With EAM (force field), we obtain for NiPt (R-3m) (+1.5% biaxial strain in the (10-10) plane) a minimum optical phonon frequency ω_min at the Γ point (imaginary modes negative) of 100.7 1/cm.